Computed values

Formula & Space group & Case & Theory & Remark & Result \\
\hline
RhAu & I41/amd & - & r2SCAN+SOC & - & density of states within about 0.2 eV of the Fermi level 0.751 states/eV per atom; largest spin moment on one atom 1.014 μB; largest orbital moment on one atom, in size 0.037 μB \\
AuCu3-type Tl$_{3}$Y & Pm-3m, #221 & - & PBEsol & - & density of states within about 0.2 eV of the Fermi level 0.505 states/eV per atom; mean Fermi velocity 6.865 10⁵ m/s; shear modulus (Hill average) 20.94 GPa; Young's modulus (Hill average) 56.00 GPa; elastic constant C11 78.75 GPa; elastic constant C12 46.75 GPa \\
MoRu & Pm-3m & - & vdW-DF-cx & - & density of states within about 0.2 eV of the Fermi level 2.216 states/eV per atom; mean Fermi velocity 3.227 10⁵ m/s; largest spin moment on one atom 0.001 μB \\
Sc4Ru & I4/m & - & optPBE-vdW & - & density of states within about 0.2 eV of the Fermi level 1.149 states/eV per atom \\
AuPdYMg & F-43m, #216 & - & HSE06 & - & density of states within about 0.2 eV of the Fermi level 0.543 states/eV per atom; mean Fermi velocity 7.695 10⁵ m/s \\
Ti2SnC & R3m & on the lattice of Ti2GaC & LAK & - & density of states within about 0.2 eV of the Fermi level 0.353 states/eV per atom; mean Fermi velocity 5.545 10⁵ m/s \\
Pt$_{2}$Nb & I4/mmm, #139 & - & r2SCAN & - & density of states within about 0.2 eV of the Fermi level 0.434 states/eV per atom; mean Fermi velocity 5.063 10⁵ m/s; Drude plasma energy (mean over directions) 4.698 eV; Drude plasma energy (in the basal plane) 4.633 eV; Drude plasma energy (along c) 4.825 eV; resistivity times mean free path, ρλ (mean over directions) 13.48 10⁻¹⁶ Ω m² \\
AgPd$_{3}$Zr$_{2}$ & P4mm, #99 & - & r2SCAN & - & density of states within about 0.2 eV of the Fermi level 0.339 states/eV per atom; Drude plasma energy (mean over directions) 4.085 eV; Drude plasma energy (in the basal plane) 4.358 eV; Drude plasma energy (along c) 3.476 eV; resistivity times mean free path, ρλ (mean over directions) 18.52 10⁻¹⁶ Ω m²; resistivity times mean free path, ρλ (in the basal plane) 16.04 10⁻¹⁶ Ω m² \\
ZnCuGaAl & Cmme & - & HSE06 & - & density of states within about 0.2 eV of the Fermi level 0.257 states/eV per atom \\
In$_{2}$Cu$_{6}$N & Fm-3m, #225 & cell parameters taken from Ni$_{6}$In$_{2}$N & r2SCAN+SOC & - & density of states within about 0.2 eV of the Fermi level 0.460 states/eV per atom \\
ZrYBa$_{2}$O$_{6}$ & C2/m, #12 & under biaxial strain of +2.4% in the (001) plane, other dimensions fixed & PBEsol & - & density of states within about 0.2 eV of the Fermi level 1.048 states/eV per atom; energy relative to the unstrained cell 14.07 meV/atom; mean in-plane stress, positive in tension 5.813 GPa \\
Au$_{2}$IrMg$_{3}$ & P4/mmm, #123 & - & PBEsol & - & density of states within about 0.2 eV of the Fermi level 0.299 states/eV per atom; shear modulus (Hill average) 45.28 GPa; Young's modulus (Hill average) 119.3 GPa; elastic constant C11 159.5 GPa; elastic constant C12 79.22 GPa; elastic constant C13 96.17 GPa \\
GaSc$_{2}$C & R3m, #160 & cell parameters taken from Ti$_{2}$GaC & r2SCAN+SOC & - & density of states within about 0.2 eV of the Fermi level 0.528 states/eV per atom; mean Fermi velocity 3.592 10⁵ m/s \\
NaPVO$_{4}$ & I-4, #82 & - & LDA & - & density of states within about 0.2 eV of the Fermi level 0.721 states/eV per atom; spin polarisation near the Fermi level 99.98 %; largest spin moment on one atom 2.520 μB \\
zinc-blende Sn$_{0.5}$Ge$_{0.5}$ & - & under biaxial strain of +4.5% in the (001) plane, other dimensions fixed & LDA & - & density of states within about 0.2 eV of the Fermi level 0.093 states/eV per atom; energy relative to the unstrained cell 37.91 meV/atom; mean in-plane stress, positive in tension 4.553 GPa \\
SnTaSe$_{2}$ & P-6m2, #187 & uniaxial ε_[1-100] = -2.25%, ε$_{⊥}$ = 0 & r2SCAN+SOC & - & density of states within about 0.2 eV of the Fermi level 0.374 states/eV per atom; mean Fermi velocity 5.391 10⁵ m/s \\
Al$_{4}$CuMo & I4/mmm, #139 & cell parameters taken from TiCuAl$_{4}$ & PBEsol & - & density of states within about 0.2 eV of the Fermi level 0.160 states/eV per atom; Drude plasma energy (mean over directions) 4.143 eV; Drude plasma energy (in the basal plane) 3.921 eV; Drude plasma energy (along c) 4.555 eV; resistivity times mean free path, ρλ (mean over directions) 25.01 10⁻¹⁶ Ω m²; resistivity times mean free path, ρλ (in the basal plane) 30.39 10⁻¹⁶ Ω m² \\
SiSe2F5 & C2/m & +0.75% shear strain between [100] and [010] & LDA & - & density of states within about 0.2 eV of the Fermi level 0.128 states/eV per atom \\
Pd$_{2}$Fe$_{2}$Cr & I4/mmm, #139 & under 4.5 GPa & LDA & doubtful: the result may owe much to the strain of another method's geometry & density of states within about 0.2 eV of the Fermi level 1.175 states/eV per atom; spin polarisation near the Fermi level -12.57 %; largest spin moment on one atom 2.256 μB \\
EuGe$_{2}$ & I4/mmm, #139 & - & PBEsol+U+SOC & - & density of states within about 0.2 eV of the Fermi level 0.507 states/eV per atom; largest spin moment on one atom 6.655 μB; largest orbital moment on one atom, in size 0.057 μB \\
HfNb2Mo3 & Cmmm & - & LDA (VWN) & - & density of states within about 0.2 eV of the Fermi level 0.926 states/eV per atom \\
RhTi$_{2}$ & I4/mmm, #139 & - & SCAN+rVV10 & - & density of states within about 0.2 eV of the Fermi level 0.417 states/eV per atom; mean Fermi velocity 4.355 10⁵ m/s \\
Pb$_{2}$AlYMg & P3m1, #156 & - & PBEsol+SOC & - & density of states within about 0.2 eV of the Fermi level 0.230 states/eV per atom \\
In5N4P & R3m & at 10 GPa & r2SCAN+SOC & - & density of states within about 0.2 eV of the Fermi level 0.060 states/eV per atom \\
Al$_{2}$V$_{2}$Zr & P4/mbm, #127 & - & HSE06 & - & density of states within about 0.2 eV of the Fermi level 0.635 states/eV per atom \\
AuVTi$_{2}$ & P4/mmm, #123 & - & HSE06 & doubtful: the average over energy may be far from the value at the Fermi level itself, and can even change the other way & density of states within about 0.2 eV of the Fermi level 0.814 states/eV per atom \\
ordered Hf$_{1.5}$Ti$_{0.5}$Ge & Fmm2, #42 & - & PBEsol & - & density of states within about 0.2 eV of the Fermi level 0.432 states/eV per atom \\
NiLa$_{2}$P$_{2}$ & I4/mmm, #139 & - & r2SCAN & - & density of states within about 0.2 eV of the Fermi level 0.259 states/eV per atom \\
CuNi$_{2}$Nb & P4/mmm, #123 & cell parameters taken from NbIr$_{2}$Cu & PBEsol+SOC & - & density of states within about 0.2 eV of the Fermi level 1.684 states/eV per atom; largest spin moment on one atom 0.448 μB; largest orbital moment on one atom, in size 0.025 μB \\
RbNaCdF6 & P312 & - & r2SCAN+D3(BJ) & - & density of states within about 0.2 eV of the Fermi level 1.218 states/eV per atom \\
SnPbGe2 & Pmc21 & -0.8% biaxial strain in the (001) plane & AM05+SOC & - & density of states within about 0.2 eV of the Fermi level 0.092 states/eV per atom \\
Mg$_{4}$SrRb & F-43m, #216 & - & PBEsol & doubtful & density of states within about 0.2 eV of the Fermi level 0.805 states/eV per atom \\